DFT (r2SCAN) gives Tb$_{2}$TiO$_{5}$ [Pnma, #62] a total (electronic + ionic) dielectric constant of 15.

r²SCAN+U and HSE06 gives NaMnCl$_{3}$ [R$\bar{3}$, #148] a total (electronic + ionic) dielectric constant of 7.

DFT (r2SCAN) gives SrBi$_{2}$B$_{4}$O$_{10}$ [P$\bar{1}$, #2] a total (electronic + ionic) dielectric constant of 13.

r²SCAN and r²SCAN+rVV10 predicts that InSbSe$_{3}$ [Pnma, #62] has a total (electronic + ionic) dielectric constant of 29.

DFT (r2SCAN) gives Ba$_{3}$CaGe$_{2}$O$_{6}$ [P$\bar{3}$m1, #164] (remark: has imaginary modes) a total (electronic + ionic) dielectric constant of 17.

r²SCAN+U and HSE06 gives 6H-A phase of Ba$_{3}$NiSb$_{2}$O$_{9}$ a total (electronic + ionic) dielectric constant of 17. Measurements on it find a static permittivity of 14 (ceramic, at 7.8 GHz).

r²SCAN and HSE06 predicts that TlV$_{5}$S$_{8}$ [Cm, #8] has a total (electronic + ionic) dielectric constant of 19.

r²SCAN+U and HSE06 predicts that TlMnF$_{4}$ [C2/c, #15] has a total (electronic + ionic) dielectric constant of 14.

r²SCAN and HSE06 gives Sc$_{3}$IrO$_{7}$ [C222$_{1}$, #20] a total (electronic + ionic) dielectric constant of 27.

DFT (r2SCAN) predicts that LaAgOS [P4/nmm, #129] has a total (electronic + ionic) dielectric constant of 26.

r²SCAN+U and HSE06 predicts that Y$_{2}$CrVO$_{8}$ [F222, #22] has a total (electronic + ionic) dielectric constant of 12.

r²SCAN and r²SCAN+rVV10 gives Ba$_{2}$GeS$_{4}$ [Pnma, #62] a total (electronic + ionic) dielectric constant of 15.

r²SCAN+U and HSE06 predicts that RbCrV$_{2}$O$_{7}$ [P2/c, #13] has a total (electronic + ionic) dielectric constant of 13.

r²SCAN and HSE06 gives SrCaCuO$_{3}$ [Imm2, #44] a total (electronic + ionic) dielectric constant of 14.

r²SCAN and HSE06 predicts that Cr$_{2}$VS$_{4}$ [C2/m, #12] has a total (electronic + ionic) dielectric constant of 11.

DFT (r2SCAN) gives AlSiO$_{3}$ [P$\bar{3}$1m, #162] a total (electronic + ionic) dielectric constant of 7.

r²SCAN and r²SCAN+rVV10 predicts that SbPS [P1] has a total (electronic + ionic) dielectric constant of 12.

DFT (r2SCAN) gives SmAsO4 [I41/amd] a total (electronic + ionic) dielectric constant of 9.

DFT (r2SCAN) gives Ga3AlN4 [Cm] a total (electronic + ionic) dielectric constant of 9.

r²SCAN and r²SCAN+rVV10 gives tetragonal CsPb$_{2}$Cl$_{5}$ a total (electronic + ionic) dielectric constant of 25.

r²SCAN+U and HSE06 predicts that apatite-type Ba$_{5}$Mn$_{3}$O$_{12}$F has a total (electronic + ionic) dielectric constant of 12.

r²SCAN and r²SCAN+rVV10 predicts that SrYCuTe3 [Cmcm] has a total (electronic + ionic) dielectric constant of 16.

r²SCAN and r²SCAN+rVV10 gives BaAg$_{2}$ZrS$_{4}$ [I222, #23] a total (electronic + ionic) dielectric constant of 13.